Computed values

We ran r²SCAN on AlBN2 (P-4m2, tetragonal) (at 2 GPa) and found that its volume is 8.0 Å³ per atom.
We ran PBEsol on In2GaSb3 (Cmc21) and found that its volume is 32.5 Å³ per atom.
We ran rVV10 on selenium monosulfide (SeS) (P1, triclinic) (+3% biaxial strain in the (010) plane, other dimensions held) (remark: doubtful: it relaxed to a cell whose proportions differ from the given one's by over 8%; without LO-TO splitting) and found that its highest zone-center phonon is 383 cm⁻¹.
We ran PET-OMAD-S (machine-learned potential) on SnSi5C6 (P3m1, trigonal) and found that its formation energy is 0.00 eV per atom.
When Cu2SnBr6 (R-3, rhombohedral) (at 4 GPa) is calculated with HSE06+D3, the lowest optical phonon at the zone centre (negative if imaginary) is 25.13 cm⁻¹.
When ordered PbS0.8Te0.2 (C2/m, monoclinic) is calculated with PBEsol, the volume is 27.1 Å³ per atom.
When ordered Sr0.5Ca0.5Ir2Ge2 (Cmmm, orthorhombic) (+1.5% biaxial strain in the (001) plane) is calculated with PBEsol, the lowest optical phonon at the zone centre (negative if imaginary) is 73.92 cm⁻¹.
We ran HSE06 on PbBeSnTe3 (Imm2) and found that its density of states within about 0.2 eV of the Fermi level is 0.083 states/eV per atom.
When Rb2KInBr4 (P2/m, monoclinic) (+1% uniaxial strain along [001]) is calculated with HSE06, the calculated band gap is 3.90 eV.
We ran r²SCAN on TaWN (P31m, trigonal) (on the lattice of TaNbN) and found that its resistivity from phonons at 300 K (in the basal plane) is 89.57 μΩ cm, its resistivity from phonons at 300 K (along c) is 53.34 μΩ cm, its electron-phonon coupling constant λ is 0.819 and its electrons' mean free path at 300 K is 2.551 nm.
We ran r²SCAN on Li2SrTe2 (P-3m1) and found that its electron effective mass is 0.57 electron masses.
When CdMn2NAs (Cmcm) is calculated with r²SCAN (remark: doubtful: it relaxed to a cell whose proportions differ from the given one's by over 8%; without LO-TO splitting), the highest zone-center phonon is 688 cm⁻¹.
When CaYPd2 (P4/mmm) is calculated with HSE06, the volume is 22.2 Å³ per atom.
When MgTi5 (P-6m2) (at 10 GPa) is calculated with r²SCAN, the lowest optical phonon at the zone centre (negative if imaginary) is 44.82 cm⁻¹.
When Zr4GaSnC2 (P-6m2, hexagonal) is calculated with PBEsol, the volume is 17.1 Å³ per atom.
We ran r²SCAN on Y2AgF8 (C2/m) and found that its formation energy is -3.53 eV per atom.
We ran r²SCAN on ordered Hg0.25Zn0.75S0.5Se0.5 (Cmm2, orthorhombic) and found that its volume is 22.6 Å³ per atom.
When Ta2HfAsP2 (Amm2, orthorhombic) is calculated with HSE06 (remark: doubtful: it includes the strain energy of another functional's geometry), the formation energy is -0.99 eV per atom.
We ran PET-MAD-S 1.6 (machine-learned potential) on NaInS (Cmcm, orthorhombic) (remark: without LO-TO splitting) and found that its highest zone-center phonon is 274 cm⁻¹.
When Ga3BAsSb2P (Pm, monoclinic) is calculated with r2SCAN+SOC, the formation energy is -0.10 eV per atom.
When Sn2Pb3Si3 (Cmm2, orthorhombic) (+0.5% biaxial strain in the (001) plane) is calculated with PBEsol (remark: without LO-TO splitting), the highest zone-center phonon is 367 cm⁻¹.
We ran MACE-MPA-0+D3(BJ) (machine-learned potential) on YScCu2O4 (P-3m1, trigonal) and found that its elastic constant C44 is 11.55 GPa, its Poisson's ratio (Hill average) is 0.381, its longitudinal speed of sound in a polycrystal is 5.935 km/s, its transverse speed of sound in a polycrystal is 2.606 km/s and its elastic Debye temperature is 362.3 K.
When Ta5Fe (P4/mmm) is calculated with HSE06, the calculated band gap is 0.00 eV.
When RbScO2 (P63/mmc, hexagonal) (-1% uniaxial strain along [1-100]) is calculated with r²SCAN, the lowest optical phonon at the zone centre (negative if imaginary) is 69.94 cm⁻¹, the mean electronic relative permittivity is 3.767 and the long-wavelength refractive index (mean over directions) is 1.941.
We ran rSCAN on Zr6CuGa (Pm-3, cubic) and found that its density of states within about 0.2 eV of the Fermi level is 0.871 states/eV per atom.
We ran r²SCAN on CaGa3Al4 (P4/mmm, tetragonal) and found that its calculated band gap is 0.00 eV.
When AlInWO6 (P312) (-2% biaxial strain in the (10-10) plane) is calculated with PBEsol, the lowest optical phonon at the zone centre (negative if imaginary) is 102.2 cm⁻¹, the mean electronic relative permittivity is 5.801 and the long-wavelength refractive index (mean over directions) is 2.409.
We ran r²SCAN on cobalt monoboride (CoB) (Pnma, orthorhombic) (+3% shear strain between [001] and [010]) (remark: without LO-TO splitting) and found that its highest zone-center phonon is 744 cm⁻¹.
When MgCN2 (R-3m) (+2.25% biaxial strain in the (0001) plane) is calculated with PBEsol, the volume is 11.3 Å³ per atom.
When PbCdZn6Se8 (P-42m, tetragonal) is calculated with LMBJ, the electron effective mass is 0.28 electron masses.
We ran PBEsol on TiAgIn (P63/mmc) and found that its lowest optical phonon at the zone centre (negative if imaginary) is 51.42 cm⁻¹, its resistivity from phonons at 300 K (in the basal plane) is 90.97 μΩ cm, its resistivity from phonons at 300 K (along c) is 15.67 μΩ cm, its electron-phonon coupling constant λ is 0.432 and its electrons' mean free path at 300 K is 3.196 nm.
When ordered Mg0.5Cd0.5GeAs2 (I-4, tetragonal) (-1% uniaxial strain along [100]) is calculated with r²SCAN, the lowest optical phonon at the zone centre (negative if imaginary) is 58.53 cm⁻¹.